r²SCAN on HSE06 geometries run on bixbyite Y2O3, point defect Zn_Y, S = 1/2 center of charge -2 and roughly C1 symmetry, on the Y site coordinated by 6 O at 2.28 Å on average (remark: this charge is never the stable one) finished: total spin population on the O atoms = 0.39 electrons, total spin population on the Y atoms = 0.27 electrons, total spin population on the Zn atoms = 0.34 electrons
RPBE//rev-vdW-DF2 run on SiH4* → SiH3* + H* elementary reaction on Si-terminated CoSi2 ((111) facet) with 3.4 ethylcyclopentadienyl groups per nm² preadsorbed, cell cross-section 1.49 nm^2 (remark: the layer has a lower arrangement that the search missed; the barrier may be too high, as the path starts above the reactants' lowest state; DFT didn't follow the whole path; the reactant is unbound in this method, so this means little) finished: activation barrier relative to the adsorbed reactant = 0.93 eV
r2SCAN run on ScAl (Pm-3m), Ni migration by the vacancy mechanism, on Al's site, paired with a vacancy of Al, rich limits set by the pure elements or spontaneous vacancies, ignoring other compounds (remark: this method missed its lab check; the whole cell distorts, so it may depend on the cell's size; diffusion in real samples may be far faster) finished: E_a for diffusion, equilibrium c_v, Sc-rich = 2.75 eV, E_a for diffusion, equilibrium c_v, Al-rich = 3.73 eV
RPBE//rev-vdW-DF2 run on adsorbed Rh(C2H4)2(acac) on rhodium (111) carrying 6.4 CH3/nm², 1.57 nm² cell, acac: acetylacetonate (remark: the same calculation in rev-vdW-DF2 missed its lab check on clean surfaces) finished: binding energy to the surface (negative if bound) = 0.47 eV
optB86b-vdW run on MoS2, 6 layers, stacking sequence AbA/BcB/CaC/AbA/CaC/AbA, site order: bottom to top, uppercase = anion (remark: not checked against measurements) finished: calculated bandgap = 0.92 eV
r²SCAN+rVV10 run on EtOH adsorbed on fluorinated MgO(111), with 13.1 bridging F per nm², adsorbed without dissociation, 1.09/nm² finished: distortion energy of the surface on adsorption = 0.02 eV, distortion energy of the adsorbate, E_dist,ads = 0.00 eV, interaction energy between the deformed adsorbate and the deformed surface = -0.28 eV, ΔE_c,nl on adsorption (nonlocal dispersion term) = -0.16 eV
r2SCAN run on amorphous indium zinc oxide with an atomic In:Zn ratio of 1:1, O atom (bonded to 2 In and 2 Zn; 3.23 Å from the defect) at an O vacancy (charge +2; the missing O was bonded to 2 In and 2 Zn; nearest metals In at 2.2 Å, Zn at 2.3 Å, Zn at 2.5 Å, In at 2.7 Å and Zn at 2.9 Å) (remark: such values missed their lab check; a learned potential made the glass; includes a lasting rearrangement of the glass) finished: C_Q(¹⁷O) = -1.87 MHz, quadrupole asymmetry parameter η = 0.28
HSE06 run on Si-I, Se_Si–Au_Si complex, charge +1, spin 1, about C3v symmetry, nucleus: Si with 4 Si at 2.33 to 2.36 Å, 3.74 Å from the atom with the most spin, mean of 3 alike (remark: the ground state is unsure; the isotropic part lacks core polarization) finished: smallest-magnitude principal value of the ²⁹Si hyperfine tensor = 2.43 MHz, intermediate-magnitude principal value of the ²⁹Si hyperfine tensor = 3.39 MHz, ²⁹Si principal hyperfine coupling constant of largest magnitude = 4.09 MHz
r²SCAN+rVV10 run on CH4 adsorbed on fluorinated α-Al2O3(0001) with 5.1 terminal F and 5.1 bridging F per nm², adsorbed without dissociation, 0.73/nm² (remark: not checked against measurements) finished: ΔE_ads (negative means binding) = -0.15 eV
RPBE//rev-vdW-DF2 run on surface step Si3H8* → SiH3SiH2* + SiH3* on Si-terminated tetragonal MoSi2(112) with a preadsorbed Cl coverage of 8.1 nm⁻², cell cross-section 1.24 nm^2 (remark: not checked against measurements; the surface itself rearranges; the layer rearranges into a higher form than its reference, and a lower one may exist; the layer has a lower arrangement that the search missed; may include a further rebuilding of the surface) finished: reaction energy for separately adsorbed reactants and products = 1.59 eV
DD-PBE0 on HSE06 geometries run on beta-Si3N4 (P63/m, No. 176), point defect Rh_i, charge +1, spin 1, about S6 symmetry, nucleus: Rh with 6 N at 2.46 Å and 6 Si at 2.81 Å, part of the defect and with the most spin (remark: transition-metal guests' couplings missed their lab check; the orbital term is left out, and may be large) finished: isotropic hyperfine constant a_iso of rhodium-103 = 75.8 MHz, anisotropic ¹⁰³Rh hyperfine constant b (A∥ = a + 2b) = 8.17 MHz
PBEsol ΔSCF on r²SCAN+rVV10 geometries run on OH-terminated amorphous SiO2 (4.1 OH nm⁻²), Br atom (in Br2Ti; bonded to Ti; one of 2 alike) of the adsorbed product of the step O-H* + O-TiBr3* → (O)2TiBr2* + HBr (earlier: TiBr4 binds at O-H and loses Br as HBr), at a coverage of 0.69/nm² (remark: its lab check passed, but had no case like this; one small patch, and a learned potential made the glass; the surface is metastable, as it has a lower form; the product may have lower forms) finished: Br 3d5/2 core-level binding energy (CLBE, from the surface's pre-adsorption vacuum level, aligned to one measured peak) = 75.16 eV